Calculated properties

| formula | space group | system | theory | remark | calculated Eg [eV] |
|---|---|---|---|---|---|
| (11-20)-oriented rhombohedral SnFeLa2O6 surface | R-3 | thickness t = 5.8 Å | HSEsol | not the ground state | 1.1 |